Calculated properties

## K2SiSe3 in C2/m
r²SCAN+rVV10 results
minimum Si–Se interatomic distance: 2.22 Å
minimum K–Se interatomic distance: 3.22 Å

## AgFeF<sub>5</sub> in C2/c
r²SCAN+U results
minimum Fe–F interatomic distance: 1.90 Å
minimum Ag–F interatomic distance: 2.07 Å

## Sr<sub>2</sub>IrSi in R3m
r²SCAN+rVV10 results
minimum Ir–Si interatomic distance: 2.39 Å
minimum Sr–Ir interatomic distance: 3.22 Å
minimum Sr–Si interatomic distance: 3.22 Å

## BaAu<sub>6</sub>Ge in R-3m
r2SCAN results
minimum Au–Ge interatomic distance: 2.53 Å
minimum Ba–Au interatomic distance: 3.53 Å

## Y2RhSn in P21/m
r2SCAN results
minimum Y–Rh interatomic distance: 2.79 Å
minimum Rh–Sn interatomic distance: 2.80 Å

## Cs<sub>2</sub>CdHfS<sub>4</sub> in Fddd
r²SCAN+rVV10 results
minimum Hf–S interatomic distance: 2.39 Å
minimum Cd–S interatomic distance: 2.55 Å
minimum Cs–S interatomic distance: 3.65 Å

## dicopper selenide in P42<sub>1</sub>2
r2SCAN results
minimum Cu–Se interatomic distance: 2.33 Å

## NaTl<sub>2</sub>GaBr<sub>4</sub> in P2/m
r²SCAN+rVV10 results
minimum Na–Br interatomic distance: 3.00 Å
minimum Ga–Br interatomic distance: 3.09 Å
minimum Tl–Br interatomic distance: 3.25 Å

## Co3Ta4Se12 in P-1
r²SCAN+rVV10 results
minimum Co–Se interatomic distance: 2.33 Å
minimum Ta–Se interatomic distance: 2.50 Å

## HfPd4Au2 in P1
r2SCAN results
minimum Hf–Pd interatomic distance: 2.71 Å
minimum Pd–Au interatomic distance: 2.77 Å
shortest Pd–Pd bond length: 2.77 Å

## Mg<sub>2</sub>Pt<sub>6</sub>B in P4/mmm
r2SCAN results
minimum Pt–B interatomic distance: 2.06 Å
shortest Pt–Pt bond length: 2.76 Å
minimum Mg–Pt interatomic distance: 2.78 Å

## Hf<sub>3</sub>PdPt<sub>2</sub>Zn<sub>2</sub>Al in Amm2
r2SCAN results
minimum Pd–Al interatomic distance: 2.50 Å
minimum Pd–Zn interatomic distance: 2.59 Å
minimum Pt–Al interatomic distance: 2.65 Å
minimum Hf–Pt interatomic distance: 2.78 Å

## Ca2LaVN4 in Pmn21
r2SCAN results
minimum V–N interatomic distance: 1.78 Å
minimum Ca–N interatomic distance: 2.24 Å
minimum La–N interatomic distance: 2.28 Å

## Ca<sub>3</sub>NbN<sub>3</sub> in Cmcm
r2SCAN results
minimum Nb–N interatomic distance: 1.94 Å
minimum Ca–N interatomic distance: 2.44 Å

## V12Al3C8 in P63/mcm
r2SCAN results
minimum V–C interatomic distance: 1.96 Å
minimum V–Al interatomic distance: 2.71 Å

## Ca<sub>3</sub>BiP in Pmmn
r²SCAN+rVV10 results
minimum Ca–P interatomic distance: 2.89 Å
minimum Ca–Bi interatomic distance: 3.07 Å

## Ca<sub>7</sub>Cd<sub>3</sub>N<sub>2</sub> in Cmmm
r2SCAN results
minimum Ca–N interatomic distance: 2.33 Å
shortest Cd–Cd bond length: 3.18 Å
minimum Ca–Cd interatomic distance: 3.41 Å

## NiIr in I4<sub>1</sub>/amd
r2SCAN results
minimum Ni–Ir interatomic distance: 2.57 Å

## LiTlTmCl<sub>5</sub> in C2/c
r²SCAN+rVV10 results
minimum Li–Cl interatomic distance: 2.34 Å
minimum Tm–Cl interatomic distance: 2.58 Å
minimum Tl–Cl interatomic distance: 3.13 Å

## ScPd2Al4 in Pnma
r2SCAN results
minimum Pd–Al interatomic distance: 2.49 Å
minimum Sc–Al interatomic distance: 2.93 Å

## NaBa<sub>4</sub>Mn<sub>2</sub>O<sub>9</sub> in P321
r²SCAN+U results
minimum Mn–O interatomic distance: 1.81 Å
minimum Na–O interatomic distance: 2.36 Å
minimum Ba–O interatomic distance: 2.66 Å

## RhIrGe2 in Pmn21
r2SCAN results
minimum Ir–Ge interatomic distance: 2.48 Å
minimum Rh–Ge interatomic distance: 2.48 Å

## WIrZn in P4/nmm
r2SCAN results
minimum Ir–Zn interatomic distance: 2.64 Å
minimum W–Ir interatomic distance: 2.68 Å

## Tl<sub>3</sub>Ni<sub>2</sub>CoF<sub>9</sub> in P-3m1
r²SCAN+U results
minimum Ni–F interatomic distance: 2.04 Å
minimum Co–F interatomic distance: 2.07 Å
minimum Tl–F interatomic distance: 2.90 Å